Crystal	Symmetry	System	Method	Remark	Surface energy γ [J m-2]
Ga2Al5Te10(02-21) surface	R3, no. 146	-	r²SCAN+rVV10	-	0.42
BaSO4	I41/amd	(114) surface	r2SCAN	perhaps lowered by a distortion	0.48
Nd3Cu4Ge4(114) surface	Immm, no. 71	-	r2SCAN	-	1.22
TeS	P3121	(10-10) surface	r²SCAN+rVV10	-	0.20
Zr3Pt2CuInSn2(112) surface	Imm2, no. 44	-	r2SCAN	may be polar	1.91
Na2MgGeO4	Pc	(230) surface	r2SCAN	may be polar	0.93
V4Ni12Cu3Zn(001) surface	P21/m, no. 11	non-spin-polarized	r2SCAN	-	1.47
Cs2Cu4TiMoTe4Se4(11-2) surface	C2, no. 5	-	r2SCAN	-	0.28
Ba3BeO4(0001) surface	R-3c, no. 167	-	r2SCAN	-	0.58
LaVO4 (lanthanum vanadate)	I41/a, no. 88	(001) face	r2SCAN	-	0.73
Cu6IrO8(011) surface	Immm, no. 71	-	r2SCAN	-	0.94
LiSiB6	Cmce	(110) surface	r2SCAN	-	2.48